DFT results

r2SCAN-D4/SMD//B3LYP-D4 with 12 explicit outer waters gives the aqueous equilibrium [Ge(OH)5]⁻ + H3PO4 ⇌ [Ge(HPO4)(OH)3]⁻ + 2 H2O (ligand, in any protonation state: phosphate) (remark: not checked against measurements, and ωB97M-V/SMD's mean absolute error on binding constants is 1.8 log units) a log_10 K (25 °C) of 0.8.

r2SCAN gives one N atom captured by the Ru monovacancy in intermetallic RuAl (No. 221) (N adjacent to 2 Al and 3 Ru) a lowest of the three local vibrational mode energies of N (host atoms fixed) of 53 meV, an intermediate ħω of the three localized N modes in a rigid host lattice of 69 meV and a highest vibrational mode energy ħω of N (host atoms fixed) of 101 meV.

transition-state theory on rev-vdW-DF2//r2SCAN+rVV10 gives the reaction O-H* + Si(nPr)Cl3 → O-Si(nPr)Cl2* + HCl (Si(nPr)Cl3 = trichloro(propyl)silane) on methylated a-SiO2 slab modeling SiOCH, bearing 2.8 Si-CH3 groups and 1.4 OH groups per nm² (lateral cell area 1.45 nm², under 10 Pa of gas) (remark: this method missed its lab check on sticking probabilities; one patch of a glass that a learned potential made; the slab may have a lower form) a log10 of the site-normalized net reaction rate in s⁻¹ at 150 °C, with competing channels neglected of -8.7, a log10 of the site-normalized net reaction rate in s⁻¹ at 250 °C, with competing channels neglected of -7.5, a log10 of the site-normalized net reaction rate in s⁻¹ at 350 °C, with competing channels neglected of -6.7 and a log10 of the site-normalized net reaction rate in s⁻¹ at 450 °C, with competing channels neglected of -6.0.

HSE06 (partly with r2SCAN force constants) + T-matrix and Boltzmann transport predicts that F on O's site in ZnInGaO4 (R3m) (ordered model, (1 Ga + 3 Zn)-coordinated O site, charge +1, no free-carrier scattering, 1e20 defects/cm³, averaged over directions) (remark: the same calculation in r2SCAN missed its lab check on dopants that give free carriers; the defect's scattering is probably a little low; the real, disordered material conducts heat much less well) has a lattice thermal conductivity at 300 K with defect scattering from force-constant changes only of 22.0 W/m-K.

r2SCAN+rVV10 gives the reaction Ru(dmbd)(CO)3 → Ru(dmbd)(CO)2* + CO* (Ru(dmbd)(CO)3 = tricarbonyl(2,3-dimethylbutadiene)ruthenium) at a full inhibitor layer of butanethiol (bound by BuSH → C4H9S* + ½ H2; 5.7 per nm²) on bare (0001) face of ruthenium (1.57 nm² supercell) (remark: not checked against measurements; other bonds change too; the inhibitors move aside, over an unknown barrier; the top may be a constrained point on the way into the layer) a transition-state energy relative to the separated reactants of 3.16 eV.

transition-state theory on r2SCAN+rVV10 gives the reaction Si-H* + HfCl4 → Si-Cl* + HfHCl3 on H/Si(100)-(2×1) at one H per dimer atom (lateral cell area 1.18 nm², under 10 Pa of gas) (remark: this method missed its lab check on sticking probabilities) a log10 of the site-normalized net reaction rate in s⁻¹ at 150 °C, with competing channels neglected of -9.7, a log10 of the site-normalized net reaction rate in s⁻¹ at 250 °C, with competing channels neglected of -7.8, a log10 of the site-normalized net reaction rate in s⁻¹ at 350 °C, with competing channels neglected of -6.6 and a log10 of the site-normalized net reaction rate in s⁻¹ at 450 °C, with competing channels neglected of -5.7.

r2SCAN gives a vacant O site with 2 hydrogen atoms introduced, located close to where amorphous Al2O3 meets the (001) face of bixbyite In2O3 (5.2 Å into the a-Al2O3 from interface 1) (remark: one site in one model; a nearby site is lower; a lower state of another sort isn't counted; a lower structure may be missing; the passivant doesn't stay bonded at the defect; includes a wider rearrangement of the stack; not checked against measurements) a binding energy (positive if bound) relative to 2 free H atoms (Fermi level at the VBM of bixbyite In2O3) of 9.88 eV and a binding energy (positive if bound) relative to 2 free H atoms (Fermi level at mid-gap of bixbyite In2O3) of 8.21 eV.

ωB97M-V//ωB97X-D3(BJ) predicts that gaseous Ru(Me-amd) (name: (N,N'-dimethylacetamidinato)ruthenium) has a Ru 5s weight in the excess-electron MO of the relaxed anion of 71 %, a N 2p weight in the excess-electron MO of the relaxed anion of 5 %, a share of the attached electron's orbital in the relaxed anion not accounted for by the isolated atoms' occupied shells of 18 % and a r.m.s. radius of the attached electron's orbital in the geometry-optimised anion of 2.5 Å.